Calculated properties

Crystal & Symmetry & Case & Theory & Remark & ΔM$_{tot}$ of the cell on adding one H atom [μ_B] \\
\hline
Sc$_4$Mg$_{23}$ & F$\bar{4}$3m & H interstitial & DFT-r2SCAN & - & 0.00 \\
HfW$_2$B$_4$ & Immm & H interstitial & DFT-r2SCAN & - & 0.00 \\
Ti$_5$Nb$_3$B$_8$C$_4$ & R$\bar{3}$m & H interstitial & DFT-r2SCAN & - & 0.00 \\
VAlB$_4$ & P6/mmm & H interstitial & DFT-r2SCAN & - & 0.35 \\
CaNd$_4$Sb$_4$Te & I4/mmm & H interstitial & DFT-r2SCAN & 4f moments left out & 0.00 \\
SrLaAlGeO$_6$ & R3 & H interstitial & SCAN & - & 1 \\
ScMg$_3$ & I$\bar{4}$3m & H interstitial & DFT-r2SCAN & - & 0.00 \\
TiVC$_2$ & I4$_1$/amd & H interstitial & DFT-r2SCAN & - & 0.00 \\
ScTiC2 & I41/amd & interstitial H & DFT-r2SCAN & - & 0.00 \\
Ni$_2$FeGa & P4/mmm & H interstitial & DFT-r2SCAN & - & -1.92 \\
chalcopyrite BeSiN$_2$ & - & H interstitial & DFT-r2SCAN & - & 0.96 \\
Nb3N5 & Cmcm & interstitial H & DFT-r2SCAN & - & 0.00 \\
half-Heusler TaIrGe & - & H interstitial & BEEF-vdW & - & 0.00 \\
Nb$_5$MoSb$_2$ & P$\bar{4}$m2 & H interstitial & DFT-r2SCAN & - & 0.00 \\
Li$_3$Ca$_3$Nd$_3$Mg$_{17}$Zn$_3$ & R3m & H interstitial & DFT-r2SCAN & 4f moments left out & -0.39 \\
MgHfN$_2$ & I4$_1$/amd & H interstitial & DFT-r2SCAN & - & 0.00 \\
W4BeB4 & C2/m & interstitial H & DFT-r2SCAN & - & 0.00 \\
Ni$_2$GaAl & Fm$\bar{3}$m & H interstitial & DFT-r2SCAN & - & 0.00 \\